First-principles data

crystal  space group  case  functional  remark  result
D019 WCo3  P63/mmc  Sb substituting for Co, 1 in 18  GGA-PBEsol  -  average DOS within approximately ±0.4 eV of the Fermi level 0.920 states/eV per atom; total spin magnetic moment of the cell 0.000 Bohr magnetons; maximum site-projected spin moment 0.000 Bohr magnetons
tetragonal Co2Ni3  I4/mmm  -  HSEsol  doubtful: the cells may be in different spin or electronic states, so their differences needn't come from the stated change  net spin moment 1.2 μB per atom
PdAg4Sn  -  slab model of the (100) surface, about 9 Å thick (on the ordered crystal's own axes), with Au for the outermost Ag  r²SCAN  doubtful  average DOS within approximately ±0.2 eV of the Fermi level 0.248 states/eV per atom
Lu2Ir2O7 pyrochlore  -  neutral O vacancy (next to 2 Ir), 44-atom cell, from the pure elements  BLYP  doubtful: it includes the strain energy of another functional's geometry  energy of formation 3.0 eV
tetragonal NbWMo3  I4mm  -  GGA-PBEsol  -  ΔH_f -0.1 eV per atom
monoclinic La2Zn5Sn  P21/m  Y-on-La substitution (15-fold site), 1 in 8  rev-vdW-DF2  doubtful: it includes the strain energy of another functional's geometry  energy of substitution 0.1 eV
tetragonal Hf2TiNbN4  I-4m2  -  MACE-MPA-0 (machine-learned potential)  -  mean atomic volume 11 A^3/atom
rhombohedral WB2 (11-20) surface  R-3m  7.5 Å film  PET-OMat-S (machine-learned potential)  -  surface energy 3.0 J/m²
tetragonal MgPt5As  P4/mmm  Cd-on-Mg substitution, 1 in 4  r²SCAN  doubtful  energy of substitution 1.8 eV
orthorhombic ordered Sc0.6In0.2Ga0.2N (010) surface  Imm2  6.8 Å film  HSE  -  surface energy 1.1 J/m²
corundum-type In2S3  -  Br-on-S substitution, 1 in 18  r²SCAN  -  energy of substitution 0.4 eV
Nb8Pt  -  (110) film, about 14 Å thick, with Mo for the outermost Nb  HSE  -  calculated band gap 0.0 eV
orthorhombic Ti2RuCoSi2 (100) surface  Pmn21  3.8 Å film  HSEsol  -  calculated band gap 0.0 eV
Zr2TiN2  C2/m  (010) surface, 9.2 Å film  HISS  -  electron work function 3.3 eV
monoclinic Cu2HfS2Se  C2/m  -  r2SCAN+rVV10  doubtful: it includes the strain energy of another functional's geometry  ΔH_f -1.0 eV per atom
hexagonal Sr2RuGa3  P63/mmc  neutral Sr vacancy, 36-atom cell  GGA-PBEsol  -  average DOS within approximately ±0.4 eV of the Fermi level 0.582 states/eV per atom